Calculated properties

Neutral W_{Nb} (site 3 of 3) in a sheet of Nb3WSe8 (relative to the pure elements, supercell of 36 atoms) was studied in PET-OMat-S (machine-learned potential), where its defect formation enthalpy ΔH_f equals 0.84 eV.

Neutral Va_{Ta} in Ta4Al5 in #139 (tantalum-rich, 27 atoms/cell) was studied in r2SCAN+SOC (remark: doubtful: it includes the strain energy of another functional's geometry), where its defect formation enthalpy ΔH_f equals 2.31 eV.

Neutral Va_{O} in A-site-ordered perovskite AgCu3V4O12 (relative to the pure elements, supercell of 40 atoms) was studied in PBEsol, where its defect formation enthalpy ΔH_f equals 3.23 eV.

Within PBEsol, neutral Va_{Sn} (site 4 of 6) in Sn6GeSi5 in #156 (relative to the pure elements, supercell of 36 atoms) (remark: doubtful) is found to have a defect formation enthalpy ΔH_f of 0.29 eV.

Neutral Ir_{Fe} (next to 4 Fe and 4 Ir) in TiFe2Ir in #216 (relative to the pure elements, supercell of 32 atoms) was studied in r2SCAN (remark: doubtful: it includes the strain energy of another functional's geometry), where its defect formation enthalpy ΔH_f equals 0.77 eV.

Within SOGGA, a neutral Al-on-Pd antisite (site 1 of 5) in Sc3Pd12Al in P4/mmm (32-atom cell, from the pure elements) (remark: doubtful: it includes the strain energy of another functional's geometry) is found to have a defect formation enthalpy ΔH_f of -0.97 eV.

Within PBEsol+D3(BJ), neutral Va_{C} (site 4 of 6) in PbSi2C3 in #156 (relative to the pure elements, supercell of 36 atoms) (remark: doubtful: it includes the strain energy of another functional's geometry) is found to have a defect formation enthalpy ΔH_f of 3.64 eV.

Neutral Va_{In} (9-fold site) in La3NiIn5 in #157 (relative to the pure elements, supercell of 27 atoms) was studied in MACE-MPA-0 (machine-learned potential), where its defect formation enthalpy ΔH_f equals 1.05 eV.

Within optPBE-vdW, neutral Va_{As} in Yb4Rh7As6 in #229 (relative to the pure elements, supercell of 34 atoms) (remark: doubtful: it includes the strain energy of another functional's geometry) is found to have a defect formation enthalpy ΔH_f of 2.14 eV.

Neutral Va_{Zn} in Cs2SnZn2Te4 in #2 (relative to the pure elements, supercell of 27 atoms) was studied in WC (remark: doubtful: it includes the strain energy of another functional's geometry), where its defect formation enthalpy ΔH_f equals 1.05 eV.

A neutral B-on-P antisite (site 3 of 4) in AlB3P4 in R3m (32-atom cell, from the pure elements) was studied in PBEsol, where its defect formation enthalpy ΔH_f equals 0.64 eV.

Within HSE06, neutral Va_{Br} (site 1 of 2) in Na2PbMnBr6 in #146 (relative to the pure elements, supercell of 30 atoms) (remark: doubtful: it includes the strain energy of another functional's geometry) is found to have a defect formation enthalpy ΔH_f of 3.28 eV.